DFT results

RPBE on r2SCAN geometries gives neutral V_Si in titanium monosilicide (Pnma, #62) (Δμ_i ≤ 0 and vacancy E_f ≥ 0 as the only bounds on the rich limits, no limits from other compounds) (remark: not checked against measurements) an energy of formation at Ti-rich chemical potentials of 1.07 eV and an energy of formation at Si-rich chemical potentials of 2.55 eV.
r2SCAN+rVV10//rev-vdW-DF2 predicts that Al(CH3)2Cp adsorbed on Al-terminated NiAl(100) (remark: the same calculation in rev-vdW-DF2 missed its lab check; an adsorbate's ring lies on the surface, and has nearly left its metal) has a formation energy (against Al(CH3)2Cp(g)) of -2.79 eV and a ΔE_f (vs. Al(s), CH₄(g), H₂(g)) of 5.10 eV.
rev-vdW-DF2 predicts that O* on Rh(211) with 7.5 pre-adsorbed C* per nm² (surface cell area 1.07 nm²) (remark: this method missed its lab check on clean surfaces; the surface itself rearranges; the search may have missed a lower arrangement of the layer; may include a further rebuilding of the surface) has an energy of formation from H₂O(g) and H₂(g) of 0.48 eV and a change in adsorption energy relative to the clean surface (positive = weaker binding) of 0.39 eV.
HSE06 predicts that interstitial O near the a-SiO₂/a-InGaZnO₄ interface (4.7 Å into the amorphous InGaZnO4 from interface 1, bonded to 1 In + 1 O + 1 Zn at charge +2, bonded to 1 Ga + 1 In + 1 Zn at charge -2, Fermi level at the VBM of amorphous InGaZnO4, against O2 molecules) (remark: one site in one model; not converged with the cell's size; not checked against measurements) has a ΔH_f (q = +2) of -1.27 eV, a ΔH_f (q = -1) of 3.63 eV and a ΔH_f (q = -2) of 4.95 eV.
HSE06 gives a vacant O site near the interface of orthorhombic-phase HfO₂(100) on amorphous SiO₂ (5.7 Å into the amorphous SiO2 from interface 1, at a site bonded to 2 Si, Fermi level at the VBM of orthorhombic HfO2, against O2 molecules) (remark: one site in one model; not checked against measurements) a ΔH_f (q = 0) of 5.39 eV.
HSE06 gives interstitial O near the a-Hf₀.₅Zr₀.₅O₂/a-SiO₂ interface (5.8 Å from interface 2 in a-Hf₀.₅Zr₀.₅O₂, bonded to 2 O for q = +2 and to 1 Hf + 2 Zr for q = -2, E_F at the VBM of a-Hf₀.₅Zr₀.₅O₂, relative to O₂ molecules) (remark: one site in one model; not checked against measurements) a ΔH_f (q = 0) of 0.88 eV.
r2SCAN+rVV10//rev-vdW-DF2 gives Zr(cyclo[CCHCHCHCH])Cp adsorbed on Al-terminated D023-ZrAl3(110) (remark: the same calculation in rev-vdW-DF2 missed its lab check; an adsorbate's ring lies on the surface, and has nearly left its metal) a ΔE_f (vs. Zr(s), CH₄(g), H₂(g)) of 9.92 eV.
optB88-vdW//rev-vdW-DF2 predicts that the CoH(PF₃) adsorbate on the Co/Si-terminated CoSi₂(110) facet (remark: the same calculation in rev-vdW-DF2 missed its lab check) has a formation energy w.r.t. Co(s) + HF(g) + PH₃(g) + H₂(g) of -3.38 eV.
DD-PBE0 gives an O vacancy in amorphous In-Al-Zn oxide (In:Al:Zn = 3:1:2) (mean over sites, Fermi level at the conduction band minimum, against ½O2) (remark: a learned potential made the glass; not checked against measurements; some of its traps are shallow in r2SCAN, and may ionise in a larger cell) a charged-state formation energy (q = 0) of 3.64 eV.
rev-vdW-DF2 gives an adsorbed O atom on Ir(211) in the presence of preadsorbed ethylcyclopentadienyl (1.6 nm⁻²) (surface cell area 1.82 nm²) (remark: this method missed its lab check on clean surfaces) an energy of formation from H₂O(g) and H₂(g) of -0.26 eV.
HSE06 gives Sc on Al's site near the interface of amorphous Al2O3 on amorphous InGaZnO4 (0.5 Å into the amorphous Al2O3 from interface 2, at a site bonded to 4 O, Fermi level at the VBM of amorphous InGaZnO4, against hcp Sc and fcc Al) (remark: one site in one model; a hybrid's energy for a metal is a doubtful reference; not checked against measurements) a ΔH_f (q = 0) of -0.41 eV.
rev-vdW-DF2 predicts that SiH₂Cl* on NiSi₂(111) (Si-terminated) with 9.5 Cl per nm² pre-adsorbed (surface cell area 1.15 nm²) (remark: this method missed its lab check on clean surfaces; the surface itself rearranges; the layer rearranges into a higher form than its reference, and a lower one may exist) has a formation energy taking SiH₄(g), HCl(g) and H₂(g) as reference states of -0.24 eV and a change in adsorption energy relative to the clean surface (positive = weaker binding) of 1.28 eV.
HISS predicts that V_As near the interface of coherently strained In₀.₅Al₀.₅As on In₀.₅Ga₀.₅As(001) (0.7 Å into the In0.5Ga0.5As from interface 1, at a site bonded to 1 Al + 1 Ga + 2 In, Fermi level at the VBM of In0.5Ga0.5As, against grey As) (remark: one site in one model; not checked against measurements) has a ΔH_f (q = +3) of 2.83 eV, a ΔH_f (q = +2) of 2.99 eV, a ΔH_f (q = +1) of 2.58 eV, a ΔH_f (q = 0) of 3.56 eV, a ΔH_f (q = -1) of 4.54 eV and a ΔH_f (q = -2) of 5.98 eV.
HSE06 gives interstitial O in amorphous In-Ga oxide (In:Ga = 3:1) (mean over 6 sites with 4 In around the defect's anion, Fermi level at the conduction band minimum, against ½O2) (remark: a learned potential made the glass; not checked against measurements, and a related check on crystals missed) a charged-state formation energy (q = -2) of -0.31 eV.
optB88-vdW//rev-vdW-DF2 gives Si(CH₃)₂(CHCH₂) adsorbed on Al/Cu-terminated θ-CuAl₂(101) (remark: the same calculation in rev-vdW-DF2 missed its lab check) a formation energy taking CH₄(g), SiH₄(g) and H₂(g) as reference states of 2.12 eV.
r2SCAN+rVV10//rev-vdW-DF2 gives adsorbed HCOO on Mo(321) with preadsorbed F at 10.8 atoms/nm² (surface cell area 1.11 nm²) (remark: the same calculation in rev-vdW-DF2 missed its lab check on clean surfaces) a formation energy taking H₂O(g), CH₄(g) and H₂(g) as reference states of 1.09 eV and a change in adsorption energy relative to the clean surface (positive = weaker binding) of 1.48 eV.